- rutile VO2 (P42/mnm): optB86b-vdW+U electronic DOS in a window of about ±0.2 eV centered on the Fermi energy 0.572 states/eV per atom, spin polarisation of the electronic states near the Fermi level 100 %, highest spin moment of any atom 1.168 μB
- Sr2HfZrO6 (P21/c), (001) surface, 5.9 Å film: PBEsol (remark: doubtful: it includes the strain energy of another functional's geometry) γ_surf 1.13 J/m2
- cubic S3 Se1 Zn4 (No. 215): PET-MAD-S 1.6 (machine-learned potential) highest Gamma-point phonon wavenumber of the calculated cell 306.9 cm^-1, mixing enthalpy with respect to F-43m ZnS and F-43m ZnSe 8.510 meV atom⁻¹
- In1 Sb1 Se3, ultrathin sheet: PBEsol electronic DOS in a window of about ±0.4 eV centered on the Fermi energy 0.200 states/eV per atom
- (11-20)-oriented trigonal C4 Si3 Sn1 surface (No. 156), 8.0 Å thick film: PBEsol VBM depth below vacuum 5.08 eV
- trigonal Mg1 O2 Zn1 (No. 156), iron-for-zinc substitution (site 2 of 3), dopant: Fe, 11.1%: PBEsol unit-cell parameter a 3.231 Å, length of lattice vector c 15.79 Å, average distance from the impurity site to the 4 nearest atoms 1.944 Å, ΔV_atom/V_atom 0.346 %
- (010)-oriented monoclinic Bi1 Sb3 Se1 Te5 surface (No. 8), 8.5 Å thick film: revPBE calculated band gap E_g 0.92 eV
- Cd2ZnTe3 (Cm), Sb substituting for Zn, 1 in 5: PBEsol unit-cell parameter a 7.793 Å, lattice parameter b 13.60 Å, length of lattice vector c 4.624 Å, average distance from the impurity site to the 4 nearest atoms 2.982 Å, ΔV_atom/V_atom 2.672 %